Compound & Space group & Case & Functional & Remark & EA [eV] & lab value \\
\hline
tungsten telluride & - & freestanding sheet & PBE & - & 3.6 & - \\
orthorhombic AlGa4Sb5(100) surface & Imm2 & film thickness 4.3 Å & revTPSS & - & 3.8 & - \\
trigonal CGe2Si3(11-20) surface & P3m1 & film thickness 3.6 Å & LDA & - & 4.6 & - \\
trigonal MoSSe & P-3m1 & freestanding sheet, 2 monolayers & r²SCAN+D3(BJ) & doubtful & 5.2 & - \\
trigonal silver aluminium sulfide(11-20) surface & P3m1 & film thickness 8.7 Å & r2SCAN & - & 4.1 & - \\
4H-zinc(II) selenide(10-10) surface & - & film thickness 10.3 Å & PBEsol & - & 4.1 & ZnSe (F-43m): electron affinity 4.09 eV (approximate value) \\
Sc4SeTe5 & - & freestanding sheet & PBE & - & 4.8 & - \\
tetragonal niobium phosphide(110) surface & I41md & film thickness 8.2 Å & LAK & - & 3.9 & - \\